{"compound": "Ba4CeIr3O12", "space_group": "C2/m", "method": "r²SCAN", "enthalpy of formation [eV per atom]": -2.27}
{"compound": "Sn2Ni3Se2", "space_group": "R-3m", "method": "r²SCAN", "volume [Å³/atom]": 17.4}
{"compound": "Y3Ge2S", "space_group": "Immm", "method": "r²SCAN", "Vzz at the Ge nucleus [×10²¹ V/m²]": 4.49, "asymmetry parameter of the electric field gradient at Ge": 0.56, "modulus of the germanium nuclear quadrupole coupling e²Qq/h [MHz]": 21.3, "highest NQR transition frequency for Ge [MHz]": 3.45, "Vzz at the S nucleus [×10²¹ V/m²]": 0.36, "asymmetry parameter of the electric field gradient at S": 0.24}
{"compound": "ScIrZn4", "space_group": "F-43m", "method": "HSE06", "calculated minimum vertical gap between the valence and conduction bands [eV]": 0.99, "calculated Eg (with SOC) [eV]": 0.95, "calculated lowest direct energy gap with spin–orbit effects [eV]": 0.95}
{"compound": "GaNiCa", "space_group": "P4/nmm", "method": "r²SCAN", "elastic constant C11 [GPa]": 113, "elastic constant C12 [GPa]": 18.0, "elastic constant C13 [GPa]": 37.0, "elastic constant C33 [GPa]": 70.3, "elastic constant C44 [GPa]": 27.9, "elastic constant C66 [GPa]": 24.6}
{"compound": "CoSc2YLa", "space_group": "P4/mmm", "method": "r²SCAN", "remark": "metallic, and in good metals electrons carry most of the heat", "B/G ratio": 1.78, "speed of longitudinal sound waves [km/s]": 4.65, "transverse sound velocity [km/s]": 2.64, "mean acoustic wave velocity [km/s]": 2.93, "Debye temperature (ΘD) [K]": 293, "κL,min [W/m·K]": 0.62}
{"compound": "Mn2Hf3Mg", "space_group": "P4/mmm", "method": "r²SCAN", "modulus of the manganese nuclear quadrupole coupling e²Qq/h [MHz]": 15.2, "highest NQR transition frequency for Mn [MHz]": 4.55}
{"compound": "V2HfCeO6", "space_group": "P1", "method": "r2SCAN+U", "Vzz at the Hf nucleus [×10²¹ V/m²]": 18.4, "asymmetry parameter of the electric field gradient at Hf": 0.21, "modulus of the hafnium nuclear quadrupole coupling e²Qq/h [MHz]": 1499, "highest NQR transition frequency for Hf [MHz]": 320}